DFT results

rock-salt europium monoxide (1 1 0) surface, 7.0 Å thin film
functional: DFT-PBEsol
surface energy: 1.16 J/m2